PBE+D3 predicts that a sheet of InTe (P63/mmc) (3 layers) (remark: doubtful) has an electron effective mass m* of 0.12 mₑ.
GGA-PBEsol predicts that the (100) surface of NiMn2Si (I-4m2, No. 119) (film 3.6 angstroms in thickness) has a DOS near EF (about ±0.2 eV) of 1.211 states/eV per atom, a degree of spin polarisation around EF of -58.47 % and a highest spin moment of any atom of 3.560 μB.
PBE+D3(BJ) predicts that P4SeS5 (Cm, No. 8) has a mean atomic volume of 19.1 Å^3/atom.
revTPSS gives Si substituting for As in CaAs2O6 (P-31m) (1 in 6) a total spin moment per cell of 1 μB and a highest spin moment of any atom of 0.110 μB.
MACE-MPA-0 (machine-learned potential) gives the (110) surface of zinc-blende NbN (F-43m, No. 216) (film 11.8 angstroms in thickness) a surface energy σ of 0.80 J/m².
PBE+D3(BJ) predicts that Sb4SSe2Te3 (Cm) has a mean atomic volume of 28.3 Å^3/atom.
GGA-PBEsol gives YScAlInN4 (Pmm2) a theoretical density of 5.911 g/cm^3, a mean NN distance of 2.182 Å, an a-axis length of 3.181 Å, a b of 4.623 Å, a unit cell dimension c of 6.336 Å and a mean interatomic distance between indium and its 6 nearest neighbouring atoms of 2.304 Å.
GGA-PBE predicts that the (11-20) surface of K3CsCl4 (R-3m, No. 166) (film 11.6 angstroms in thickness) has a surface energy σ of 0.22 J/m².